| compound | symmetry | case | functional | remark | specific surface energy [J m⁻²] |
|---|---|---|---|---|---|
| La6SbBi5(010) | No. 12 | 20.8 Å film | rev-vdW-DF2 | doubtful: it includes the strain energy of another functional's geometry | 1.00 |
| ScPt2Zn2Ga2(0001) | No. 166 | 20.7 Å film | LDA (VWN) | doubtful: it includes the strain energy of another functional's geometry | 1.44 |
| FrZnAs | P-6m2 | (11-20) surface, 6.4 Å film | DFT-HSE06 | - | 0.28 |
| Ta2Si(100) | No. 140 | 15.3 Å film | DFT-PBEsol | - | 3.42 |
| Co2Pt(110) | No. 139 | 5.6 Å film | DFT-PBEsol | - | 2.64 |
| TaCo5(100) | No. 65 | 7.1 Å film | DFT-r2SCAN | - | 2.63 |
| NbW2Mo3 | Cmmm | (010) surface, 9.5 Å film | DFT-r2SCAN | - | 4.20 |
| RuWO5(110) | No. 51 | 6.7 Å film | PET-OMAD-S (machine-learned potential) | - | 1.65 |